Computed values

Calculations on the gas-phase protolysis SiCl(CH3)3 + CH3CH2OH → Si(CH3)3(OCH2CH3) + HCl with ωB97X-D3(BJ) yield a Si-Cl distance (reacting bond in the first reactant) of 2.08 Å, a Si-Cl Mayer bond order (reacting bond in the first reactant) of 1.09, a Hirshfeld charge on the Si in the first reactant of 0.39 e, a H-O distance (reacting bond in the second reactant) of 0.96 Å and a H-O Mayer bond order (reacting bond in the second reactant) of 0.98.
Calculations on the prereaction complex for gas-phase formation of Si(OH)₄ and HCl from SiCl(OH)₃ and H₂O by protonolysis (2S+1 = 1) with ωB97X-D3(BJ) yield a Si-Cl distance (bond that the reaction breaks) of 2.04 Å, a Si-Cl Mayer bond order (bond that the reaction breaks) of 1.17, a H-O distance (bond that the reaction breaks) of 0.97 Å, a H-O Mayer bond order (bond that the reaction breaks) of 0.98, a Si-O distance (bond that the reaction forms) of 3.42 Å and a Si-O Mayer bond order (bond that the reaction forms) of 0.04.
Calculations on the post-reaction complex for the gas-phase ligand metathesis SiCl₃CH₂CH₃ + Zn(C₂H₅)₂ → SiCl₂(CH₂CH₃)₂ + Zn(C₂H₅)Cl (2S+1 = 1) with ωB97X-D3(BJ) yield a Si-Cl distance (bond that the reaction breaks) of 3.96 Å, a Si-Cl Mayer bond order (bond that the reaction breaks) of 0.00, a Zn-C distance (bond that the reaction breaks) of 4.37 Å, a Zn-C Mayer bond order (bond that the reaction breaks) of 0.00, a Si-C distance (bond that the reaction forms) of 1.84 Å and a Si-C Mayer bond order (bond that the reaction forms) of 1.17.
Calculations on the gas-phase ligand exchange SiF4 + BCl3 → SiClF3 + BCl2F with ωB97X-D3(BJ) yield a Si-Cl distance (new bond in the first product) of 2.00 Å, a Si-Cl Mayer bond order (new bond in the first product) of 1.28, a Hirshfeld charge on the Si in the first product of 0.59 e, a B-F distance (new bond in the second product) of 1.32 Å, a B-F Mayer bond order (new bond in the second product) of 1.27 and a Hirshfeld charge on the B in the second product of 0.25 e.